Computed values

Q: What does r2SCAN give for EuMg2Al2N4 in Cm?
A: The atomic volume is 12.2 A^3/atom.

Q: What does r2SCAN give for Ti2PoO6 in P-31m?
A: The net spin moment is 0.00 μB/atom.

Task: estimate the r2SCAN+U result for hexagonal perovskite RbNiCl3.
Answer: net spin moment 0.00 μB/atom

Q: What does PBEsol give for CuPt3AuS4 in P2_1?
A: The net spin moment is 0.00 μB/atom.